crystal	symmetry	system	theory	result
FeCrSi2	P2_1, monoclinic	-1.5% uniaxial strain along [100]	DFT (PBE)	density of states within about 0.2 eV of the Fermi energy 0.777 states/eV per atom; spin polarisation in the vicinity of the Fermi level -10.57 %; highest spin magnetic moment among all atomic sites 0.677 μB
RuCoNiSi6	P3m1, trigonal	-	DFT (PBEsol)	density of states within about 0.2 eV of the Fermi energy 0.329 states/eV per atom
Sn3Pb2Si	Cm, monoclinic	on the lattice of Sn3Ge2Si	DFT (PBEsol)	density of states within about 0.2 eV of the Fermi energy 0.531 states/eV per atom
CuZr	Cmcm	+3% biaxial strain in the (100) plane, other dimensions held	r2SCAN meta-GGA	density of states within about 0.2 eV of the Fermi energy 0.948 states/eV per atom; ⟨v_F⟩ 2.428 10⁵ m/s; E_strain 26.09 meV atom⁻¹; average in-plane stress (tensile positive) 7.700 GPa
Cr2VTe4	C2/m, monoclinic	-1% biaxial strain in the (001) plane	DFT (PBEsol)	density of states within about 0.2 eV of the Fermi energy 0.587 states/eV per atom; spin polarisation in the vicinity of the Fermi level 32.76 %; highest spin magnetic moment among all atomic sites 2.899 μB; E_strain 1.748 meV atom⁻¹; average in-plane stress (tensile positive) -1.233 GPa
WVS4	-	sheet, -1.5% biaxial strain in its plane	r2SCAN meta-GGA	density of states within about 0.2 eV of the Fermi energy 0.472 states/eV per atom
PtAgCu2	R-3m, rhombohedral	+0.8% uniaxial strain along [0001]	vdW-DF-C09	density of states within about 0.2 eV of the Fermi energy 0.366 states/eV per atom
NiCuAl3	P3m1, trigonal	+1.2% shear strain between [1-100] and [0001]	DFT (PBEsol)	density of states within about 0.2 eV of the Fermi energy 0.199 states/eV per atom; E_strain 0.530 meV atom⁻¹; τ_shear 1.029 GPa